Computed values

## CoPt2Ge4 in C2/m
MACE-MPA-0 (machine-learned potential) results
ΔH_f: -0.34 eV atom⁻¹

## Ni2Se3 in Cmcm
rev-vdW-DF2 results
ΔH_f: -0.21 eV atom⁻¹

## In2AsP in Imma
vdW-DF3-opt2 results
mean density of states in a window of roughly ±0.4 eV centred on E_F: 0.472 states/eV per atom

## Hg₆PbTe₇ in R3m
AM05 results
ΔH_f: -0.20 eV atom⁻¹

## C₁₀H₄O₂S₄ in P1̄
mBEEF results
remark: doubtful: it includes the strain energy of another functional's geometry
ΔH_f: -0.14 eV atom⁻¹

## Cd₄Se₅Zn in I4̄, -3.6% biaxial strain in the (001) plane
DFT (PBEsol) results
theoretical minimum direct energy gap: 0.514 eV

## Cd₂O₅U in C2/c, +3% biaxial strain in the (001) plane, other dimensions held
HISS+SOC results
remark: doubtful
electron effective mass: 9.16 m₀

## ClHOSr in P6₃mc
MS-PBEl results
cell volume per atom: 19.6 Å³/atom

## Cl₆Mg₂Pb in P3̄1m
HSE06 hybrid DFT results
ρ: 3.402 g/cm3
average distance from each atom to its closest neighbor: 2.551 Å
unit cell dimension a: 6.496 Å
unit-cell parameter c: 6.257 Å
average distance from the Cl site to its 2 nearest neighbors: 2.505 Å

## C22H18O2 in P-1, at 4 GPa
DD-PBE0 results
theoretical VBM–CBM gap: 3.88 eV

## Mg2InO4 in I4/mmm
MACE-MPA-0 (machine-learned potential) results
cell volume per atom: 13.5 Å³/atom

## Cl₆PtSr in R3̄m
rVV10 results
theoretical VBM–CBM gap: 1.33 eV